At the PBEsol+D3(BJ) level, In2AlGa2P4As (space group Cm, monoclinic) shows a theoretical band gap of 1.00 eV.